Simulation summary

## Zr on W's site beside O on Se's site in free-standing monolayer 2H-WSe2
HSE06 hybrid DFT results
remark: such sites, shapes and spins missed their lab check
d_min(O–W) in charge state 0: 2.03 angstrom
atomic charge of O by Bader partitioning, total charge 0: -1.21 e
overall spin moment when the charge is -1: 1 μ_B
d_min(Zr–O) in charge state -1: 2.09 angstrom
atomic charge of Zr by Bader partitioning, total charge -1: 1.90 e
d_min(O–W) in charge state -1: 2.04 angstrom